Computed values

Compound  Space group  System  Method  Result
ordered AlP0.4As0.6  Imm2, orthorhombic  -  r2SCAN0  calculated bandgap 2.89 eV
YbCoIn5  P4/mmm, tetragonal  neutral In vacancy defect (Vac_In) (11-fold site), vs. pure elements, 28 atoms/cell  PBEsol  E_f 1.43 eV